Compound & Symmetry & System & Theory & Remark & Density of states within about 0.2 eV of the Fermi level [states/eV per atom] \\
\hline
(10$\bar{1}$0) YZrP$_2$ surface & R$\bar{3}$m, #166 & d$_{slab}$ = 11.0 Å & PBEsol & - & 0.520 \\
(110) Ta$_2$WMn surface & P4/mmm, #123 & d$_{slab}$ = 8.8 Å & r2SCAN & doubtful: a missing or small moment may come from starting with too little spin, or none & 0.807 \\
InSnBi & F-43m & (110) surface, 10.3 Å film & LDA & - & 0.475 \\
(110) Hf$_3$CuC surface & Cmcm, #63 & d$_{slab}$ = 6.3 Å & PBEsol & - & 0.659 \\
NbSn3S8 & P2/m & sheet, 1 layer & r²SCAN+D3(BJ) & doubtful: the cells may differ in a second way, such as a distortion that only some of them made, so their differences needn't come from the stated change & 0.164 \\
(11$\bar{2}$0) HfTaCN surface & P3m1, #156 & d$_{slab}$ = 6.2 Å & HSE06 & - & 0.379 \\
Y$_3$NbRu$_4$ & P4/mmm, #123 & - & r2SCAN & - & 0.390 \\
(001) NbNiSi surface & Pnma, #62 & d$_{slab}$ = 10.5 Å & vdW-DF-cx & - & 0.798 \\